Relaxed structures from a DFT study of atomic Cl adsorbed on Si-terminated tetragonal MoSi2(112) precovered with 2.4 (CH3)3CN per nm²

They can include metastable forms and reference structures, such as a clean host or a free molecule. Learned potentials proposed many of the starting structures, and made any amorphous part.

A slab (C16ClH36Mo32N4Si80), relaxed in rev-vdW-DF2 with the first 64 atoms held:
169
Lattice="12.8556 0 0 -0.0108 12.8556 0 0 0 25" pbc="T T F"
Si 0.033 0.033 6
Si 6.461 0.033 6
Si 3.244 3.247 6
Si 9.672 3.247 6
Si 0.028 6.461 6
Si 6.456 6.461 6
Si 3.239 9.675 6
Si 9.667 9.675 6
Si 4.03 0.817 6.673
Si 10.458 0.817 6.673
Si 0.814 4.031 6.673
Si 7.242 4.031 6.673
Si 4.025 7.245 6.673
Si 10.453 7.245 6.673
Si 0.808 10.459 6.673
Si 7.236 10.459 6.673
Mo 1.63 1.631 7.321
Mo 8.058 1.631 7.321
Mo 4.841 4.845 7.321
Mo 11.269 4.845 7.321
Mo 1.624 8.059 7.321
Mo 8.052 8.059 7.321
Mo 4.836 11.273 7.321
Mo 11.263 11.273 7.321
Si 5.657 2.445 7.968
Si 12.085 2.445 7.968
Si 2.44 5.659 7.968
Si 8.868 5.659 7.968
Si 5.652 8.873 7.968
Si 12.079 8.873 7.968
Si 2.435 12.087 7.968
Si 8.863 12.087 7.968
Si 0.015 0.015 8.641
Si 6.443 0.015 8.641
Si 3.226 3.229 8.641
Si 9.654 3.229 8.641
Si 0.01 6.443 8.641
Si 6.438 6.443 8.641
Si 3.221 9.657 8.641
Si 9.649 9.657 8.641
Mo 4.042 0.829 9.289
Mo 10.47 0.829 9.289
Mo 0.826 4.043 9.289
Mo 7.253 4.043 9.289
Mo 4.037 7.257 9.289
Mo 10.465 7.257 9.289
Mo 0.82 10.471 9.289
Mo 7.248 10.471 9.289
Si 1.642 1.643 9.937
Si 8.069 1.643 9.937
Si 4.853 4.857 9.937
Si 11.281 4.857 9.937
Si 1.636 8.071 9.937
Si 8.064 8.071 9.937
Si 4.847 11.285 9.937
Si 11.275 11.285 9.937
Si 5.639 2.427 10.609
Si 12.066 2.427 10.609
Si 2.422 5.641 10.609
Si 8.85 5.641 10.609
Si 5.633 8.855 10.609
Si 12.061 8.855 10.609
Si 2.417 12.069 10.609
Si 8.845 12.069 10.609
Mo 0.023 0.02 11.291
Mo 6.451 0.018 11.29
Mo 3.234 3.237 11.291
Mo 9.661 3.231 11.283
Mo 0.018 6.446 11.294
Mo 6.442 6.44 11.305
Mo 3.222 9.663 11.275
Mo 9.654 9.66 11.285
Si 4.025 0.801 11.853
Si 10.455 0.799 11.866
Si 0.816 4.048 11.879
Si 7.239 4.04 11.875
Si 4.023 7.233 11.858
Si 10.448 7.232 11.859
Si 0.802 10.472 11.88
Si 7.235 10.468 11.878
Si 1.63 1.595 12.63
Si 8.059 1.586 12.63
Si 1.624 8.024 12.635
Si 8.048 8.021 12.633
Si 4.802 4.841 12.7
Si 11.228 4.835 12.686
Si 4.802 11.272 12.694
Si 11.224 11.268 12.7
Mo 5.631 8.855 13.146
Mo 5.64 2.417 13.157
Mo 12.068 2.421 13.155
Mo 2.424 5.649 13.228
Mo 8.839 5.619 13.188
Mo 12.062 8.852 13.159
Mo 8.832 12.048 13.191
Mo 2.4 12.057 13.191
Si 6.266 0.071 13.862
Si 12.684 0.072 13.86
Si 3.272 3.238 13.901
Si 9.69 3.219 13.884
Si 6.258 6.514 13.883
Si 12.697 6.502 13.853
Si 3.256 9.669 13.854
Si 9.673 9.65 13.894
Si 0.932 3.772 14.345
Si 3.953 0.84 14.357
Si 10.376 0.839 14.39
Si 7.358 3.769 14.351
Si 10.37 7.274 14.363
Si 0.921 10.209 14.375
Si 7.336 10.214 14.36
Si 3.918 7.363 14.489
N 0.851 5.491 14.948
N 7.324 5.498 14.938
N 7.308 11.949 14.947
N 0.88 11.954 14.94
H 2.089 1.224 16.234
H 1.536 7.761 16.198
H 8.523 1.206 16.271
H 8.507 7.608 16.275
H 0.318 1.425 16.37
H 6.751 1.421 16.37
H 9.608 5.313 16.418
C 7.471 5.706 16.441
H 6.729 7.763 16.424
C 0.983 12.206 16.438
C 7.398 12.196 16.445
C 0.862 5.698 16.456
H 3.099 11.689 16.508
H 9.511 11.666 16.527
H 3.022 5.387 16.575
H 11.563 5.447 16.554
H 12.658 7.596 16.572
Cl 4.096 7.84 16.625
C 1.18 0.839 16.725
C 7.601 0.827 16.741
H 5.306 5.54 16.717
H 5.233 12.298 16.676
H 11.673 12.292 16.682
H 8.626 3.878 16.811
C 0.805 7.191 16.782
C 7.606 7.194 16.759
H 2.052 3.928 16.899
H 12.466 3.939 16.856
C 8.711 4.969 16.948
H 2.019 10.326 16.889
H 8.412 10.31 16.902
H 5.894 10.65 16.853
H 12.356 10.653 16.871
H 6.196 4.011 16.951
C 2.101 5.021 17.043
C 12.461 5.027 17.028
C 2.16 11.414 17.009
C 8.567 11.396 17.023
C 6.23 5.101 17.113
C 6.08 11.714 17.071
C 12.529 11.722 17.078
H 1.281 0.996 17.81
H 7.68 0.98 17.829
H 7.706 7.332 17.847
H 1.026 7.351 17.849
H 8.837 5.165 18.024
H 2.157 5.219 18.124
H 12.399 5.21 18.112
H 2.259 11.622 18.085
H 8.66 11.604 18.1
H 6.258 5.29 18.197
H 6.109 11.847 18.163
H 12.565 11.866 18.169

A slab (C16ClH36Mo32N4Si80), relaxed in rev-vdW-DF2 with the first 64 atoms held:
169
Lattice="12.8556 0 0 -0.0108 12.8556 0 0 0 25" pbc="T T F"
Si 0.033 0.033 6
Si 6.461 0.033 6
Si 3.244 3.247 6
Si 9.672 3.247 6
Si 0.028 6.461 6
Si 6.456 6.461 6
Si 3.239 9.675 6
Si 9.667 9.675 6
Si 4.03 0.817 6.673
Si 10.458 0.817 6.673
Si 0.814 4.031 6.673
Si 7.242 4.031 6.673
Si 4.025 7.245 6.673
Si 10.453 7.245 6.673
Si 0.808 10.459 6.673
Si 7.236 10.459 6.673
Mo 1.63 1.631 7.321
Mo 8.058 1.631 7.321
Mo 4.841 4.845 7.321
Mo 11.269 4.845 7.321
Mo 1.624 8.059 7.321
Mo 8.052 8.059 7.321
Mo 4.836 11.273 7.321
Mo 11.263 11.273 7.321
Si 5.657 2.445 7.968
Si 12.085 2.445 7.968
Si 2.44 5.659 7.968
Si 8.868 5.659 7.968
Si 5.652 8.873 7.968
Si 12.079 8.873 7.968
Si 2.435 12.087 7.968
Si 8.863 12.087 7.968
Si 0.015 0.015 8.641
Si 6.443 0.015 8.641
Si 3.226 3.229 8.641
Si 9.654 3.229 8.641
Si 0.01 6.443 8.641
Si 6.438 6.443 8.641
Si 3.221 9.657 8.641
Si 9.649 9.657 8.641
Mo 4.042 0.829 9.289
Mo 10.47 0.829 9.289
Mo 0.826 4.043 9.289
Mo 7.253 4.043 9.289
Mo 4.037 7.257 9.289
Mo 10.465 7.257 9.289
Mo 0.82 10.471 9.289
Mo 7.248 10.471 9.289
Si 1.642 1.643 9.937
Si 8.069 1.643 9.937
Si 4.853 4.857 9.937
Si 11.281 4.857 9.937
Si 1.636 8.071 9.937
Si 8.064 8.071 9.937
Si 4.847 11.285 9.937
Si 11.275 11.285 9.937
Si 5.639 2.427 10.609
Si 12.066 2.427 10.609
Si 2.422 5.641 10.609
Si 8.85 5.641 10.609
Si 5.633 8.855 10.609
Si 12.061 8.855 10.609
Si 2.417 12.069 10.609
Si 8.845 12.069 10.609
Mo 0.027 0.015 11.281
Mo 6.453 0.019 11.266
Mo 3.222 3.246 11.297
Mo 9.666 3.227 11.302
Mo 0.018 6.441 11.304
Mo 6.43 6.456 11.285
Mo 3.225 9.653 11.286
Mo 9.657 9.658 11.287
Si 7.222 10.451 11.849
Si 4.031 0.815 11.868
Si 10.458 0.813 11.866
Si 0.83 4.006 11.864
Si 7.233 4.027 11.851
Si 4.003 7.265 11.866
Si 10.444 7.261 11.883
Si 0.818 10.441 11.892
Si 4.838 4.818 12.649
Si 11.236 4.806 12.607
Si 11.271 11.22 12.624
Si 1.61 1.612 12.704
Si 8.031 1.61 12.697
Si 1.595 8.043 12.704
Si 8.013 8.065 12.704
Si 4.835 11.269 12.672
Mo 2.424 12.057 13.142
Mo 8.847 12.052 13.148
Mo 5.634 2.429 13.156
Mo 12.066 2.39 13.193
Mo 2.411 5.64 13.219
Mo 8.836 5.637 13.157
Mo 12.051 8.833 13.191
Mo 5.613 8.862 13.182
Si 6.474 0.02 13.864
Si 3.328 3.042 13.862
Si 9.458 3.287 13.874
Si 0.028 6.448 13.92
Si 6.475 6.445 13.873
Si 3.008 9.727 13.861
Si 9.48 9.712 13.864
Si 0.038 12.85 13.872
Si 10.562 0.55 14.331
Si 0.623 4.112 14.31
Si 4.16 7.065 14.328
Si 4.118 0.629 14.389
Si 10.542 7.015 14.354
Si 7.191 10.459 14.355
Si 7.104 4.078 14.472
Si 0.715 10.502 14.462
N 10.518 2.27 14.93
N 4.107 8.79 14.942
N 2.325 4.059 14.962
N 10.528 8.743 14.957
H 4.696 4.306 16.184
H 11.435 4.47 16.153
H 5.321 10.972 16.161
H 11.669 10.887 16.274
H 3.554 11.163 16.317
H 12.777 2.209 16.409
C 10.627 2.473 16.433
C 4.244 9.091 16.429
H 9.892 11.041 16.393
C 2.565 4.106 16.465
H 9.693 4.447 16.523
H 3.857 5.841 16.52
H 12.748 8.519 16.528
H 6.369 8.645 16.48
C 10.62 8.985 16.455
H 1.826 2.036 16.593
Cl 7.16 4.366 16.631
H 8.473 2.12 16.659
H 3.587 2.195 16.744
C 10.655 3.968 16.747
H 1.318 5.883 16.688
H 8.456 9.017 16.694
H 2.091 9.212 16.737
C 4.423 10.589 16.671
H 11.888 0.718 16.784
C 3.892 4.771 16.764
C 10.766 10.477 16.753
C 11.905 1.811 16.941
H 11.689 7.129 16.898
H 5.354 7.246 16.89
H 9.169 7.392 16.873
H 2.749 7.569 16.938
H 9.491 0.691 16.972
C 2.626 2.666 17.003
C 11.814 8.218 17.025
C 5.448 8.337 16.996
C 9.422 1.784 17.093
H 0.477 4.358 17.085
C 1.438 4.887 17.142
C 9.321 8.463 17.088
C 2.949 8.635 17.117
H 10.869 4.127 17.816
H 4.144 4.671 17.831
H 10.851 10.63 17.841
H 4.539 10.772 17.75
H 12.02 1.997 18.02
H 2.541 2.673 18.101
H 11.903 8.422 18.103
H 5.552 8.562 18.068
H 9.403 2.011 18.171
H 1.679 5.023 18.208
H 9.35 8.599 18.18
H 3.022 8.796 18.203
